Calculated properties

Task: estimate the r²SCAN result for monoclinic CuErO₈W₂ [P2/c, monoclinic].
Answer: bulk elastic modulus 108 GPa

Task: estimate the r2SCAN+U result for orthorhombic MnNaO₄V [Pnma, orthorhombic].
Answer: bulk elastic modulus 86 GPa

Task: estimate the r²SCAN result for GdPdAl [P-62m].
Answer: bulk elastic modulus 97 GPa

Task: estimate the r²SCAN result for cubic Ba₂HfO₆Ti [Fm3̄m, cubic].
Answer: bulk elastic modulus 176 GPa

Q: What does r2SCAN+U give for LiMnTiO4 [P4322]?
A: The bulk elastic modulus is 122 GPa.

Task: estimate the GGA-PBEsol result for tetragonal GeHfNb [I4/mmm, tetragonal].
Answer: bulk elastic modulus 161 GPa

Q: What does r²SCAN give for tetragonal B₂Mg₃Rh₅ [P4/mbm, tetragonal]?
A: The bulk elastic modulus is 163 GPa.

Q: What does r²SCAN give for cubic Ca₅Ge₆Pd₆ [Im3̄m, cubic]?
A: The bulk elastic modulus is 80 GPa.

Task: estimate the r²SCAN result for orthorhombic AgGe₂Sr [Pnma, orthorhombic].
Answer: bulk elastic modulus 58 GPa

Q: What does r2SCAN+rVV10 give for trigonal Sb₄SnTe₇ [P3̄m1, trigonal]?
A: The bulk elastic modulus is 33 GPa.

Task: estimate the r²SCAN result for orthorhombic Co₂Ge₂Ni [Pmma, orthorhombic].
Answer: bulk elastic modulus 191 GPa

Q: What does r²SCAN give for orthorhombic BaCdO₂ [Pnma, orthorhombic]?
A: The bulk elastic modulus is 93 GPa.

Task: estimate the r2SCAN+rVV10 result for cubic CLa₃Sn [Pm3̄m, cubic].
Answer: bulk elastic modulus 67 GPa

Task: estimate the r2SCAN+rVV10 result for rhombohedral SSr₂Te [R3̄m, rhombohedral].
Answer: bulk elastic modulus 44 GPa

Q: What does r²SCAN give for quaternary Heusler CoMnNiSn?
A: The bulk elastic modulus is 154 GPa.

Q: What does r²SCAN give for monoclinic BaO₈V₃ [P2₁/m, monoclinic]?
A: The bulk elastic modulus is 73 GPa.

Q: What does r2SCAN+rVV10 give for triclinic Na₂Mg(SO₃)₂·2H₂O [P1̄, triclinic]?
A: The bulk elastic modulus is 34 GPa.

Q: What does r²SCAN give for cinnabar mercury(II) telluride?
A: The bulk elastic modulus is 13 GPa.
As measured, HgTe (zincblende, F-43m) has a bulk modulus of 43 GPa.

Task: estimate the r2SCAN+rVV10 result for monoclinic B₂₆N₂₇Rh [Cm, monoclinic].
Answer: bulk elastic modulus 140 GPa

Q: What does r²SCAN give for CaYMg6 [Amm2]?
A: The bulk elastic modulus is 37 GPa.

Task: estimate the r2SCAN+D4 result for orthorhombic arsenic dioxide [Pnma, orthorhombic].
Answer: bulk elastic modulus 42 GPa

Task: estimate the r²SCAN result for rhombohedral In₂NTi₂ [R3̄m, rhombohedral].
Answer: bulk elastic modulus 114 GPa

Q: What does r2SCAN+rVV10 give for rhombohedral AlGeSe [R3̄m, rhombohedral]?
A: The bulk elastic modulus is 38 GPa.

Task: estimate the r²SCAN result for orthorhombic Si₂Y₃Zn [Pnma, orthorhombic].
Answer: bulk elastic modulus 77 GPa